Task: estimate the r2SCAN result for the (010) surface of Ga4AlP4Sb (Cm) (5.9 Å film).
Answer: E_vac − E_CBM 4.9 eV

Q: What does PBEsol give for the monoclinic Ga₂NP (010) surface (Cm) (7.0 Å slab)?
A: The surface formation energy is 0.7 J m-2.

Task: estimate the r2SCAN result for the rhombohedral Cu₆Zn (11-20) surface (R-3) (10.1 Å slab).
Answer: density of states within about 0.2 eV of the Fermi energy 0.299 states/eV per atom

Q: What does r2SCAN give for a 2D sheet of monoclinic MoSn₄S₁₀ (C2/m) (N = 2 layers)?
A: The magnetization M is 0.1 μ_B/atom.

Task: estimate the PBEsol result for the (110) surface of Pt4Au5 (I4/mmm) (6.0 Å film).
Answer: surface formation energy 2.0 J m-2

Task: estimate the PET-OMat-S (machine-learned potential) result for the monoclinic LaYFe₂CGe₂ (010) surface (Cm) (10.0 Å slab).
Answer: surface formation energy 1.6 J m-2

Q: What does HSE06 give for As substituting for S (4-fold site) in a sheet of HRhS2 (1 in 16) (remark: doubtful)?
A: The WF is 5.9 eV.

Task: estimate the MACE-MPA-0 (machine-learned potential) result for hexagonal Fe₆AlGaB (P-6).
Answer: incompressibility 162 GPa

Task: estimate the r2SCAN+rVV10+SOC result for the tetragonal CsAuC₂ (110) surface (P4/mmm) (16.7 Å slab).
Answer: E_vac − E_CBM 2.9 eV

Q: What does r2SCAN give for tetragonal Sc₂Pd₂Pb (P4/mbm)?
A: The incompressibility is 103 GPa.

Task: estimate the HSE06 result for a neutral Mg vacancy in BaMg2PtSi (I4mm) (25-atom cell) (remark: doubtful: the average over energy may be far from the value at the Fermi level itself, and can even change the other way).
Answer: density of states within about 0.4 eV of the Fermi energy 0.386 states/eV per atom

Task: estimate the r2SCAN result for a (100) surface slab of Sc₄SiPS₂ (~10 Å thick, outermost Sc replaced by Al).
Answer: WF 4.4 eV

Q: What does TASK give for InSb5Se4Te5 (Cm)?
A: The calculated Eg (direct) is 0.727 eV.

Q: What does MACE-MPA-0 (machine-learned potential) give for the tetragonal Zr₅RuCo₄ (110) surface (P4/mmm) (4.5 Å slab)?
A: The surface formation energy is 1.4 J m-2.

Task: estimate the vdW-DF3-opt1 result for Cd_Al (10-fold site) in orthorhombic LaAl (Cmcm) (1/16 substitution).
Answer: density of states within about 0.4 eV of the Fermi energy 0.737 states/eV per atom

Task: estimate the r2SCAN result for V_Si× (site 1 of 3) in monoclinic Ca₄Au₅Si₃ (Cm) (supercell size: 36 atoms, reference: pure elements).
Answer: E_form 1.4 eV